First-principles data

single Cu adatom on Cu(111) with 25% of the surface-layer atoms replaced by In by PBEsol (remark: the same calculation in r2SCAN+rVV10 missed its lab check on metal adatoms; the added element's arrangement is assumed) -> E_ad, free-atom reference (negative for exothermic adsorption) -3.287 eV
isolated Ru adatom on Ta(110) with 25% Cr in the top layer by RPBE (remark: the same calculation in r2SCAN+rVV10 missed its lab check on metal adatoms; the added element's arrangement is assumed) -> E_ad, free-atom reference (negative for exothermic adsorption) -6.446 eV
single adatom of W on the Ru(0001) substrate capped with one pseudomorphic Re layer by r2SCAN+rVV10 (remark: this method missed its lab check on metal adatoms; the added element's arrangement is assumed) -> E_ad, free-atom reference (negative for exothermic adsorption) -6.843 eV
single Mo adatom on monolayer MoS2 under 3% of biaxial tension by HSE06+D3(BJ)//r2SCAN+rVV10 (remark: the same calculation in r2SCAN+rVV10 missed its lab check on metal adatoms) -> E_ad, free-atom reference (negative for exothermic adsorption) -3.267 eV
lone O atom on otherwise adsorbate-free θ-TaN(0001) with Ta as the outermost layer by rev-vdW-DF2 (remark: not checked against measurements) -> E_ad, free-atom reference (negative for exothermic adsorption) -8.638 eV
isolated Ru adatom on W(110) with 25% Si in the top layer by RPBE (remark: the same calculation in r2SCAN+rVV10 missed its lab check on metal adatoms; the added element's arrangement is assumed) -> E_ad, free-atom reference (negative for exothermic adsorption) -5.891 eV
single W atom adsorbed on monolayer MoSe2 by PBEsol (remark: the same calculation in r2SCAN+rVV10 missed its lab check on metal adatoms; the adatom is metastable, as it's lower once it enters or rearranges the surface) -> E_ad, free-atom reference (negative for exothermic adsorption) -1.944 eV
Cu/RuO2(110) (single adatom, bare surface) by rev-vdW-DF2 (remark: the same calculation in r2SCAN+rVV10 missed its lab check on metal adatoms) -> E_ad, free-atom reference (negative for exothermic adsorption) -2.326 eV
single Mo adatom on Mo(110) with 25% of the surface-layer atoms replaced by Ru by RPBE (remark: the same calculation in r2SCAN+rVV10 missed its lab check on metal adatoms; the added element's arrangement is assumed) -> E_ad, free-atom reference (negative for exothermic adsorption) -4.800 eV
Pd/GaN(10-10) (single adatom, bare surface) by PBEsol (remark: the same calculation in r2SCAN+rVV10 missed its lab check on metal adatoms) -> E_ad, free-atom reference (negative for exothermic adsorption) -2.878 eV
single Rh atom adsorbed on a pseudomorphic Ru single layer on Rh(111) by r2SCAN+rVV10 (remark: this method missed its lab check on metal adatoms; the program warned about an electronic state; the slab's magnetism may be an artefact; the added element's arrangement is assumed) -> E_ad, free-atom reference (negative for exothermic adsorption) -5.143 eV
Cl/Ni(111) (single adatom) by r2SCAN+rVV10 (remark: not checked against measurements) -> E_ad, free-atom reference (negative for exothermic adsorption) -3.964 eV